Zr₂Te in C2/m by r²SCAN → states at the Fermi level 0.49 per eV per atom
EuAg₂SnSe₄ in I222, tin-119 Mössbauer spectra by r2SCAN+rVV10 → isomer shift against CaSnO3 or SnO2 (Sn) 1.65 mm/s, quadrupole splitting (Sn) -0.11 mm/s, field gradient Vzz (Sn) 1.30 ×10²¹ V/m², field gradient's asymmetry (Sn) 0.45